Simulation summary

monoclinic ordered Zr$_{0.5}$Ti$_{0.5}$Se$_2$S (Pm) was studied in DFT-HSE06, where its calculated direct band gap equals 0.87 eV. Experimentally, SrTa2O6 (orthorhombic, Pnma) has a band gap of 4.4 eV. SrTa2O6 (P4/mmm) was studied in r²SCAN+U, where its calculated direct band gap equals 3.25 eV. rhombohedral LaRbSe$_2$ (R$\bar{3}$m) was studied in DFT-HSE06, where its calculated band gap equals 3.04 eV. triclinic KLi$_3$O$_4$Pb (P$\bar{1}$) was studied in DFT-r2SCAN, where its net magnetic moment μ equals 0.00 μB per atom. rhombohedral RbSe$_2$Y (R$\bar{3}$m) was studied in DFT-r2SCAN, where its mass density equals 4.49 g/cm^3, its formation energy with respect to competing phases equals -160 meV per atom and its cohesive energy E$_c$ equals 4.52 eV atom⁻¹. orthorhombic NbOsTa (Cmmm) was studied in DFT-r2SCAN, where its mass density equals 15.60 g/cm^3, its formation energy with respect to competing phases equals -20 meV per atom, its cohesive energy E$_c$ equals 7.86 eV atom⁻¹ and its D(E$_F$) equals 0.33 per eV per atom. Experimentally, BrRb (rock salt, Fm-3m) has a band gap of 7.2 eV (mostly low-temperature values). Within DFT-HSE06, hexagonal BrRb (P6$_3$/mmc) is found to have a calculated direct band gap of 5.21 eV. cubic AlO$_6$Pb$_2$Sb (Fm$\bar{3}$m) was studied in DFT-r2SCAN, where its mass density equals 9.11 g/cm^3 and its cohesive energy E$_c$ equals 4.72 eV atom⁻¹.